First-principles data

HSE06-D3(BJ)//r²SCAN+rVV10 gives the reaction GeH3(g) + H* → GeH4(g) (abstraction by a radical) at a surface Si atom on (001)-oriented silicon with a chemisorbed hydrogen adlayer (2×1 reconstruction) (cell area 2.36 nm²) (remark: its k-points omit Γ, so the gap may be too wide) a lowest unoccupied orbital energy of the slab on the vacuum scale after the step, once any gaseous product has left of -3.75 eV.